Simulation summary

* cleavage of the ZrBr$_3$–Br bond in gas-phase ZrBr$_4$: B2GP-PLYP-D3(BJ)//ωB97X-D3(BJ) (remark: not checked against measurements) bond dissociation energy at 0 K 4.33 eV
* Cu (space group Fm-3m), jump of one solute Pt atom into a neighboring Cu vacancy, 2.53 Å jump with fractional vector 0, 0.5, 0.5: r2SCAN + a wind-force scattering model (remark: this method missed its lab check) electron-wind coefficient K, the wind's effective charge times the resistivity (negative if pushed along the electron flow) (current along the jump) -216 μΩ cm
* amorphous InGaZnO_x (In/Ga/Zn molar ratio 4/2/3), O atom (bonded to 2 In and 1 Ga; 3.41 Å from the defect) at an O vacancy holding one H (charge +1; as H on metal; the missing O was bonded to 3 In; nearest metals In at 2.0 Å, In at 2.5 Å, Zn at 2.8 Å, In at 2.9 Å and In at 3.3 Å): HSE06 on r2SCAN geometries (remark: such values missed their lab check; a learned potential made the glass) quadrupole coupling C_Q of ¹⁷O 3.52 MHz
* gaseous AuCl2, name: gold dichloride: ωB97M-V//ωB97X-D3(BJ) (remark: not checked against measurements) vertical ionization energy 10.84 eV, vertical electron affinity 4.42 eV, adiabatic electron affinity 4.55 eV, anion vertical detachment energy 4.73 eV
* monoclinic zirconia (space group P2$_1$/c), nitrogen–nitrogen complex (N$_{\mathrm{O}}$–N$_{\mathrm{O}}$), charge +4, at a 3-fold site of O, C1 symmetry, atom: one of the defect's two N, with 1 N and 3 Zr as neighbours: r²SCAN on-site force constant (stiffest axis, with all other atoms held) 134.0 eV/Å², on-site force constant (middle axis, with all other atoms held) 6.19 eV/Å², on-site force constant (softest axis, with all other atoms held) 3.23 eV/Å²
* α-cristobalite SiO2(101) with 4.9 single silanols per nm², adsorbed product of the step O-SiH3* + O3 → O-SiH2(OOOH)* (earlier: SiH3(NiPr2) binds at O-H and loses NiPr2 as HNiPr2), coverage 0.61 per nm²: r2SCAN on r2SCAN+rVV10 geometries (remark: the product may have lower forms) shift of the vacuum level by the adsorbate (relative to the adsorbate-free surface) 0.17 eV
* pair of neutral Li and Zr atoms in vacuum, positive sign corresponds to δ+ on Zr, lowest electronic state obtained: scalar-relativistic r2SCAN dipole moment (1.4 Å apart) 1.08 D, dipole moment (1.5 Å apart) 0.61 D, dipole moment (1.6 Å apart) 0.19 D, dipole moment (1.8 Å apart) -1.18 D, dipole moment (2 Å apart) -0.59 D, dipole moment (2.2 Å apart) -2.19 D
* otherwise clean silicon (001)-(2×1) surface, reaction H* + H* → H2(g) (recombinative desorption) at the two atoms of one dimer (Si-H and Sn-H), 2.36 nm² slab cell: transition-state theory on RPBE//r2SCAN+rVV10 (remark: r2SCAN+rVV10 missed its lab check on barriers; the surface rearranged as it relaxed) log10 of the rate constant of crossing the barrier in s⁻¹ (400 °C) 3.3, log10 of the rate constant of crossing the barrier in s⁻¹ (600 °C) 5.7, log10 of the rate constant of crossing the barrier in s⁻¹ (800 °C) 7.1, log10 of the rate constant of crossing the barrier in s⁻¹ (1000 °C) 8.2
* amorphous InGaZnO_x (In/Ga/Zn molar ratio 10/1/1), In atom (bonded to 5 O at 2.03 to 2.20 Å), melt-quench model no. 4, without defects: HSE06 on r2SCAN geometries (remark: such values missed their lab check, which had only other elements; a learned potential made the glass) quadrupole coupling C_Q of ¹¹⁵In -202 MHz
* HZO (HfZrO$_4$) (space group Pc), cobalt-for-hafnium substitution (Co$_{\mathrm{Hf}}$), M$_{tot}$ = 3 μ_B at q = -2, M$_{tot}$ = 2 μ_B at q = -3: DD-r2SCAN (remark: a real capture probably passes through an excited state; such barriers missed their lab check, and real ones can be far lower) classical capture barrier from the configuration-coordinate curves (electron capture at charge -2) 0.14 eV
* otherwise clean Si(001)-2×1, reaction SiCl2* → SiCl* + Cl* (decomposition of an adsorbed fragment; the group's Cl moves to a surface Si atom that is bonded to its site) bridging neighbouring atoms of two dimers in one row (Si and Si), 2.36 nm² cell: r2SCAN+rVV10 (remark: this method missed its lab check on barriers; a state with two lone dangling bonds may have a lower, spin-polarized form; the saddle covers only part of the step) activation barrier 0.57 eV, reverse barrier 0.83 eV
* the gas-phase dissociative electron attachment e⁻ + InH2(SMe) → InH(SMe)⁻ + H: B2GP-PLYP-D3(BJ)//ωB97X-D3(BJ) (remark: not checked against measurements) thermochemical threshold energy at 0 K 0.96 eV
* aluminum antimonide (AlSb) (space group F-43m), Y substituting for Al at an intrinsic stacking fault (ISF) on (111), net charge 0, measured from its energy on the bulk site: HSE06 on r2SCAN geometries (VASP) (remark: not checked against measurements) site energy (0.5 Å from the fault's middle towards the cation face, in hexagonal stacking) -0.119 eV, site energy (3.1 Å from the fault's middle towards the anion face, in hexagonal stacking) -0.047 eV
* N_O in low-density a-InGaZnO$_4$ (5.53 g/cm³), charge 0, with N bonded to In at 2.15 Å, In at 2.16 Å, In at 2.21 Å, In at 2.62 Å: r²SCAN (remark: a learned potential made the glass) Bader charge of that N -1.15 e
* 4H-silicon carbide, boron–vacancy complex (B$_{\mathrm{Si}}$–V$_{\mathrm{C}}$), 4H polytype, charge 0, spin 1/2, on the hexagonal site of C and the quasi-cubic site of Si, about Cs symmetry, nucleus: Si with 4 C at 1.88 Å, 3.04 Å from the atom with the most spin, mean of 2 alike: DD-PBE0 on HSE06 geometries net spin on the atom (in its Voronoi cell) 0.018 electrons
* one Zn atom filling a monovacancy 0.7 Å beneath the Ru(10-10) surface: RPBE on rescaled rev-vdW-DF2 geometries (remark: the same calculation in rev-vdW-DF2 missed its lab check on pure metals) substitution energy (Zn taken from solid Zn, Ru returned to solid Ru) -0.46 eV, segregation energy (from the like site 4.6 Å deep, negative if this site is favored) -0.93 eV
* gaseous W(OMe)⁻, anion of: methoxotungsten: ωB97M-V//ωB97X-D3(BJ) ground-state spin multiplicity 5
* gaseous AlHF2, name: difluorohydridoaluminium: CCSD(T)//ωB97X-D3(BJ) (remark: not checked against measurements) adiabatic electron affinity 0.49 eV, anion vertical detachment energy 1.47 eV
* clean wurtzite ZnO(10-10) surface, reaction ZnCl2(PEt3)* + 2 H* (on O) → Zn vacancy holding 2 H + ZnCl2(PEt3)(g) at a top Zn atom (originally bonded to 3 O), lateral cell area of 1.34 nm²: rev-vdW-DF2//r2SCAN+rVV10 (remark: not checked against measurements; a state may be metastable) desorption energy of the etch product 3.00 eV
* gaseous HfF2(OH)2, name: difluorodihydroxohafnium: binary-encounter-Bethe (BEB) theory on Hartree-Fock orbitals with an ωB97M-V threshold (remark: not checked against measurements; Hartree-Fock's electronic state may differ from DFT's) peak total electron-impact ionization cross section 8.63 Å², electron energy at the peak of the ionization cross section 107 eV
* amorphous HfO$_2$ with 6.7 OH groups/nm², N atom (bonded to 2 C) of intact adsorbed 1,2,4-triazole, surface coverage 0.84 nm⁻²: HSE06 ΔSCF on r2SCAN+rVV10 geometries (remark: not checked against measurements; one small patch, and a learned potential made the glass) core-level N 1s binding-energy shift (relative to N bonded to 2 C in gaseous triazole) -0.78 eV
* amorphous Si$_3$N$_4$ with 4.3×10¹⁴ cm⁻² NH$_2$ and 4.3×10¹⁴ cm⁻² NH, reaction NH2* + ethanedithiol → C2H5S2* + NH3 (ethanedithiol = 1,2-ethanedithiol), lateral cell area: 1.16 nm²: r2SCAN+rVV10 (remark: its edge-sharing tetrahedra may be unusually reactive; one patch of a glass that a learned potential made; the slab has a lower form) length of the new Si-S bond in the product 2.17 Å
* gaseous IrMeCl3⁻, singlet, anion of: trichloro(methyl)iridium: ωB97X-D3(BJ) (remark: a ground state's spin is unsure) largest Cl-Ir-Cl angle 168 degrees
* pair of neutral Na and Mo atoms in vacuum, lowest-energy electronic solution found, vs. two non-interacting atoms: scalar-relativistic MP2 (remark: not checked against measurements) interaction energy (0.25 Å apart) 5389.5 eV, interaction energy (0.3 Å apart) 3508.3 eV, interaction energy (0.35 Å apart) 2400.8 eV, interaction energy (0.4 Å apart) 1716.1 eV, interaction energy (0.45 Å apart) 1263.1 eV, interaction energy (0.5 Å apart) 935.3 eV